Computed values

r²SCAN+rVV10 with dielectric-dependent hybrid r²SCAN band edges gives a ZnGeAs₂ (101) [I-42d]/CuAlSe₂ (101) [I-42d] heterostructure, coincidence cell 2 (remark: this method missed its lab check) a valence offset (film less substrate) of 0.60 eV and a conduction offset (film less substrate) of -0.98 eV.
r²SCAN+rVV10 with dielectric-dependent hybrid r²SCAN band edges gives a ZnSnP₂ (100) [I-42d]/Si₃Ge (110) [P-4m2] [diamond structure (100)] heterostructure (remark: not checked against measurements) a valence offset (film less substrate) of -0.73 eV and a conduction offset (film less substrate) of 0.25 eV.
r²SCAN+rVV10 with HSE06 band edges predicts that a CdGeAs₂ (110) [I-42d]/AgInS₂ (110) [I-42d] heterostructure (remark: not checked against measurements) has a valence offset (film less substrate) of 0.93 eV and a conduction offset (film less substrate) of -0.07 eV.
r²SCAN+rVV10 with HSE06 band edges gives a ZnS (10-10) [P6₃mc] [4H polytype]/AlInP₂ (100) [P-4m2] [zincblende (110)] heterostructure a valence offset (film less substrate) of -0.44 eV and a conduction offset (film less substrate) of 0.82 eV.
r²SCAN+rVV10 with HSE06 band edges gives Pn-3m SiC2N4(110) on F-43m BeS(110) a valence offset (film less substrate) of -0.19 eV and a conduction offset (film less substrate) of 1.30 eV.
r²SCAN+rVV10 with HSE06 band edges gives an AlInAs₂ (100) [P-4m2] [zincblende (110)]/YScO₃ (001) [Pnma] heterostructure a valence offset (film less substrate) of 2.87 eV and a conduction offset (film less substrate) of -2.04 eV.
r²SCAN+rVV10 with HSE06 band edges gives an Y₂Si₂O₇ (010) [C2/m]/ZrO₂ (111) [Fm-3m] heterostructure a valence offset (film less substrate) of 0.35 eV and a conduction offset (film less substrate) of 1.97 eV.
r²SCAN+rVV10 with HSE06 band edges gives F-43m ZnS(110) on Ia-3 Lu2O3(110) a valence offset (film less substrate) of 1.90 eV and a conduction offset (film less substrate) of -0.42 eV.
hybrid DFT (HSE06) predicts that an AgInSe₂ (110) [I-42d]/ZnTe (110) [F-43m] heterostructure (remark: not checked against measurements) has a valence offset (film less substrate) of -0.42 eV and a conduction offset (film less substrate) of -1.57 eV.
r²SCAN+rVV10 with HSE06 band edges gives a ZnSnSb₂ (110) [I-42d]/MgF₂ (100) [P4₂/mnm] heterostructure a valence offset (film less substrate) of 6.68 eV and a conduction offset (film less substrate) of -2.58 eV.
r²SCAN+rVV10 with HSE06 band edges predicts that a BaZrO₃ (110) [Pm-3m]/LaYO₃ (100) [Pnma] heterostructure has a valence offset (film less substrate) of -0.07 eV and a conduction offset (film less substrate) of -1.75 eV.
r²SCAN+rVV10 gives an InAs (110) [F-43m]/InGaAs₂ (100) [P-4m2] [zincblende (110)] heterostructure (remark: not checked against measurements) a valence offset (film less substrate) of -0.07 eV and a conduction offset (film less substrate) of -0.28 eV.
r²SCAN+rVV10 with HSE06 band edges predicts that a Si₃N₄ (0001) [P6₃/m]/HgF₂ (111) [Fm-3m] heterostructure has a valence offset (film less substrate) of 1.54 eV and a conduction offset (film less substrate) of 4.85 eV.
r²SCAN+rVV10 with HSE06 band edges predicts that a CuInTe₂ (103) [I-42d]/AgInSe₂ (103) [I-42d] heterostructure (remark: not checked against measurements) has a valence offset (film less substrate) of 0.62 eV and a conduction offset (film less substrate) of 0.57 eV.
r²SCAN+rVV10 with HSE06 band edges gives a BeSe (110) [F-43m]/BaCu₂Se₂ (001) [Pnma] heterostructure a valence offset (film less substrate) of -1.16 eV and a conduction offset (film less substrate) of 0.49 eV.
r²SCAN+rVV10 gives F-43m CdS(110) on F-43m InAs(110), fit 2 (remark: this method missed its lab check) a valence offset (film less substrate) of -1.22 eV and a conduction offset (film less substrate) of 0.26 eV.
hybrid DFT (HSE06) gives F-43m GaAs(110) on P-4m2 AlInP2(100) [zincblende (110)], fit 3 (remark: this method missed its lab check) a valence offset (film less substrate) of 0.59 eV and a conduction offset (film less substrate) of -0.25 eV. Experiment gives the interface of GaAs with In0.5Al0.5P a valence band offset of 0.62 eV (GaAs's edge is the higher) and a conduction band offset of 0.31 eV (In0.5Al0.5P's edge is the higher).
r²SCAN+rVV10 with HSE06 band edges predicts that a GaP (100) [F-43m]/SiO₂ (001) [P4₁2₁2] heterostructure has a valence offset (film less substrate) of 3.41 eV and a conduction offset (film less substrate) of -1.94 eV.
r²SCAN+rVV10 with HSE06 band edges gives a Mg₂Si (111) [Fm-3m]/CaGeN₂ (001) [I-42d] heterostructure a valence offset (film less substrate) of 1.88 eV and a conduction offset (film less substrate) of -1.59 eV.
r²SCAN+rVV10 with HSE06 band edges gives I-42d AgGaS2(110) on P21 AsS2(100) a valence offset (film less substrate) of -0.10 eV and a conduction offset (film less substrate) of 0.12 eV.
r²SCAN+rVV10 with HSE06 band edges gives a LiNbO₂ (0001) [P6₃/mmc]/FeP₂ (001) [Pnnm] heterostructure a valence offset (film less substrate) of 1.14 eV and a conduction offset (film less substrate) of 1.88 eV.
r²SCAN+rVV10 with HSE06 band edges predicts that a KLuS₂ (0001) [R-3m]/InSe (0001) [R3m] heterostructure has a valence offset (film less substrate) of 1.33 eV and a conduction offset (film less substrate) of 3.49 eV.
r²SCAN+rVV10 with HSE06 band edges gives a CdTe (111)B [F-43m]/MoS₂ (0001) [R3m] heterostructure a valence offset (film less substrate) of 0.62 eV and a conduction offset (film less substrate) of 0.50 eV.
r²SCAN+rVV10 with dielectric-dependent hybrid r²SCAN band edges gives a Ga₂AsP (112) [P-4m2] [zincblende (110)]/SiGe (110) [F-43m] heterostructure, coincidence cell 2 (remark: not checked against measurements) a valence offset (film less substrate) of -0.56 eV and a conduction offset (film less substrate) of 0.27 eV.